CoPdGa2 in P4/mmm, No. 123; r2SCAN; interband contribution to ε_2 at 0.5 eV 25; interband contribution to ε_2 at 0.75 eV 13; interband contribution to ε_2 at 1 eV 13; interband contribution to ε_2 at 1.25 eV 11; interband contribution to ε_2 at 1.5 eV 9.9; interband contribution to ε_2 at 2 eV 10
Rh4ZnAl3 in Pmmm, No. 47; r2SCAN; interband contribution to ε_2 at 0.5 eV 29; interband contribution to ε_2 at 0.75 eV 19; interband contribution to ε_2 at 1 eV 20; interband contribution to ε_2 at 1.25 eV 22; interband contribution to ε_2 at 1.5 eV 22; interband contribution to ε_2 at 2 eV 18
Ba2Sr3Zn2 in Cmmm; r2SCAN; interband contribution to ε_2 at 0.5 eV 45; interband contribution to ε_2 at 0.75 eV 31; interband contribution to ε_2 at 1 eV 24; interband contribution to ε_2 at 1.25 eV 18; interband contribution to ε_2 at 1.5 eV 15; interband contribution to ε_2 at 2 eV 7.3
Ba4ScNb3O12 in Im-3m, No. 229; r2SCAN; interband contribution to ε_2 at 3 eV 0.24; interband contribution to ε_2 at 5 eV 4.4
LaIrGa2Al4 in P4/mmm, No. 123; r2SCAN; interband contribution to ε_2 at 0.5 eV 73; interband contribution to ε_2 at 0.75 eV 48; interband contribution to ε_2 at 1 eV 35; interband contribution to ε_2 at 1.25 eV 24; interband contribution to ε_2 at 1.5 eV 18; interband contribution to ε_2 at 2 eV 16
Rh2ZrSn in Pmmn, No. 59; r2SCAN; interband contribution to ε_2 at 0.5 eV 37; interband contribution to ε_2 at 0.75 eV 26; interband contribution to ε_2 at 1 eV 20; interband contribution to ε_2 at 1.25 eV 15; interband contribution to ε_2 at 1.5 eV 15; interband contribution to ε_2 at 2 eV 20
Zr3Ru4Zn in R-3m; r2SCAN; interband contribution to ε_2 at 3 eV 24; interband contribution to ε_2 at 5 eV 14
Ba2Pd6ZnBi in C2/m; r2SCAN; interband contribution to ε_2 at 3 eV 9.1; interband contribution to ε_2 at 5 eV 4.3
AcZrAsO2 in Cmcm, No. 63; r2SCAN; interband contribution to ε_2 at 0.5 eV 12; interband contribution to ε_2 at 0.75 eV 8.5; interband contribution to ε_2 at 1 eV 5.7; interband contribution to ε_2 at 1.25 eV 4.2; interband contribution to ε_2 at 1.5 eV 3.4; interband contribution to ε_2 at 2 eV 3.7
La2Pt3CuSi4 in P-4m2, No. 115; r2SCAN; interband contribution to ε_2 at 3 eV 10; interband contribution to ε_2 at 5 eV 8.1
ScMgCu4Al2 in P4/mmm, No. 123; r2SCAN; interband contribution to ε_2 at 3 eV 11; interband contribution to ε_2 at 5 eV 7.4
La2ScRh4Sn3 in P-4m2, No. 115; r2SCAN; interband contribution to ε_2 at 0.5 eV 62; interband contribution to ε_2 at 0.75 eV 38; interband contribution to ε_2 at 1 eV 32; interband contribution to ε_2 at 1.25 eV 21; interband contribution to ε_2 at 1.5 eV 15; interband contribution to ε_2 at 2 eV 17
Ho6Mn23 in Fm-3m, No. 225; r2SCAN; interband contribution to ε_2 at 0.5 eV 36; interband contribution to ε_2 at 0.75 eV 40; interband contribution to ε_2 at 1 eV 35; interband contribution to ε_2 at 1.25 eV 32; interband contribution to ε_2 at 1.5 eV 32; interband contribution to ε_2 at 2 eV 21
NiRhIr2 in C2/m, No. 12; r2SCAN; interband contribution to ε_2 at 0.5 eV 181; interband contribution to ε_2 at 0.75 eV 135; interband contribution to ε_2 at 1 eV 92; interband contribution to ε_2 at 1.25 eV 66; interband contribution to ε_2 at 1.5 eV 47; interband contribution to ε_2 at 2 eV 32
CaAl11 in I41/amd; r2SCAN; interband contribution to ε_2 at 3 eV 9.0; interband contribution to ε_2 at 5 eV 2.5
Nb4InC2P in P-6m2, No. 187; r2SCAN; interband contribution to ε_2 at 3 eV 18; interband contribution to ε_2 at 5 eV 11